Calculated properties

r2SCAN+rVV10 run on a single W adatom on two layers of pseudomorphic Mo on Ru(0001) (remark: the adatom is partly embedded, or the surface buckles under it; the added element's arrangement is assumed) finished: d(ad–Mo), shortest, most stable site = 2.41 Å, vertical distance above the outermost atom of the clean surface, at the minimum-energy site = 1.77 Å, Bader charge at the most stable site = -0.11 e, abs(ms) of the adatom from Hirshfeld partitioning, lowest-energy adsorption site = 0.00 μ_B
optB86b-vdW on r2SCAN geometries run on orthorhombic rhodium silicide [Pnma, No. 62], Be_Si center, rich limits from the elemental reference phases or the onset of spontaneous vacancy formation, neglecting secondary compound phases (remark: not checked against measurements) finished: Be impurity formation energy in the Rh-rich limit, referenced to bulk Be = -0.49 eV, Be impurity formation energy in the Si-rich limit, referenced to bulk Be = 1.08 eV